r2SCAN predicts that MnO2 (P42nm) (at 12 GPa) has an effective mass of electrons of 1.22 m_e.
PET-OMAD-S (machine-learned potential) gives cubic BaS (Pm3̄m, no. 221) a ΔE relative to the B1 phase of 168.0 meV per atom.